Simulation summary

formula & symmetry & system & method & result \\
\hline
CuAgCoBr4 & I-4 & +1.5% uniaxial strain along [110] & r2SCAN & net magnetization 0.43 μB per atom \\
monoclinic SnAg$_2$MgSe$_3$Te & Cm & - & PET-OMat-S (machine-learned potential) & polycrystalline shear modulus in the Voigt-Reuss-Hill approximation 13.08 GPa; modulus of elasticity (Hill average) 35.46 GPa; polycrystalline Poisson's ratio ν (Hill average) 0.355; isotropic aggregate V$_P$ 3.393 km/s; shear sound speed (polycrystalline) 1.608 km/s; Debye temperature (elastic) 174.0 K \\